Computed values

With DFT (r2SCAN), we obtain for Nb11Ta in Cmmm (at 6 GPa) a unit-cell parameter c of 6.534 Å, a density ρ of 9.537 g/cm³, a mean nearest-neighbour (NN) spacing of 2.813 Å and a volumetric strain of -3.165 %.